Computed values

## single water molecule incorporated molecularly or as two hydroxyl groups in amorphous indium gallium zinc oxide (In:Ga:Zn = 2:3:1), averaged over sites neighbouring voids
HSE06 hybrid DFT results
remark: a learned potential made the glass; not checked against measurements, and a related check on crystals missed
energy of the hydroxyl pair with respect to the undissociated molecule: -0.59 eV

## the gas-phase dissociative ionization e⁻ + PF2 → PF + F⁺ + 2 e⁻
CCSD(T)//ωB97X-D3(BJ) results
remark: not checked against measurements
thermodynamic energy threshold E_thr at 0 K: 22.40 eV

## clean (0001) surface of ruthenium, reaction Ru(EtCp)2 → C14H17Ru* + H* (by C-H scission; Ru(EtCp)2 = bis(ethylcyclopentadienyl)ruthenium), 1.01 nm² periodic slab model
r²SCAN+rVV10 results
remark: not checked against measurements
reaction energy from the separated reactants to the adsorbed products, with the surface annealed: -2.93 eV

## clean (111) surface of copper, inhibitor layer of bis(dimethylamino)dimethylsilane (bound by SiMe2(NMe2)2 → SiC6H17N2* + ½ H2), 1.48 nm² surface unit cell, packing density 0.7 molecules/nm²
r²SCAN+rVV10 results
remark: this layer may not form
electronic work function (eWF): 3.60 eV

## α-cristobalite SiO2(101) with single silanols (one OH per surface Si) at 4.9 per nm², reaction O-Hf(C5H5)(NMe2)(OH)* + H2O → O-Hf(C5H5)(OH)2* + HNMe2 (co-reactant's ligand exchange; following O-H* + HfCp(NMe2)3 → O-Hf(C5H5)(NMe2)2* + HNMe2 and then O-Hf(C5H5)(NMe2)2* + H2O → O-Hf(C5H5)(NMe2)(OH)* + HNMe2; the grafted Hf is bonded to one O of the surface), 1.63 nm² simulation cell
RPBE//r²SCAN+rVV10 results
remark: r2SCAN+rVV10 missed its lab check on barriers
activation energy from the adsorbed state: 0.59 eV
apparent barrier referenced to separated reactants: 0.34 eV
barrier for the back reaction of the adsorbed products: 1.06 eV
overall reaction barrier, maximum energy rise from any state to a subsequent state, including product desorption: 0.59 eV

## YAuSn (P63mc), r2SCAN structure
PBEsol + Boltzmann transport with a constant mean free path results
remark: the same calculation in r2SCAN missed its lab check; the mean Hall coefficient's sign depends on the scattering that is assumed
295 K ordinary Hall coeff. (low field, B along a, − for electrons, + for holes): -47.4 ×10⁻¹⁰ m³/C
ordinary Hall coefficient R0 in the low-field limit (T = 295 K, H ∥ c, negative for electrons): 22.5 ×10⁻¹⁰ m³/C
ordinary Hall effect (OHE) coefficient averaged over orientations at 295 K (weak field, negative for electrons): -24.1 ×10⁻¹⁰ m³/C

## InGaZnO4 (P2/m, no. 10), complex formed by tin incorporated on the gallium sublattice and an interstitial hydrogen atom, ordered cations, spin moment of 1 μB in the +1 charge state and 0 μB in the 0 charge state, with the +1 state in a metastable geometry
HSE06 hybrid DFT results
remark: one charge is never the lowest (negative U); the pair isn't bound at some charges
ΔQ (+1/0): 3.57 amu^½ Å
largest atom displacement on changing charge state, +1/0: 0.67 Å

## C interstitial at the asymmetric Σ75 (3 -4 0)/(2 -11 10) GB (θ = 52.2°) in CsCl-structured NiAl, rank 14 among 108 sites, lowest MLIP energy first, solute density 0.81 nm⁻²
LAK + Landauer transport results
remark: the same calculation in r2SCAN missed its lab check on pure metals' clean boundaries; may depend on the cell's size; may not be converged
increase in resistance-area product over the clean boundary: 0.040 fΩ m²
area-normalized resistance: 0.818 fΩ m²
mean electron reflection probability for incidence from the (3 -4 0) grain: 45.4 %
mean electron reflection probability for incidence from the (2 -11 10) grain: 46.0 %
Landauer–Büttiker conductance per unit area: 0.5588 ×10¹⁵ S/m²